First-principles data

tetragonal Ca$_{2}$Co (I4/mmm)
functional: r2SCAN with spin–orbit coupling
anisotropy constant K: -0.27 MJ/m³
MAE: -0.14 meV per magnetic atom